r2SCAN+rVV10 gives SiAsPo3 (R-3) a field gradient Vzz (Po) of 57.6 ×10²¹ V/m² and a field gradient's asymmetry (Po) of 0.19.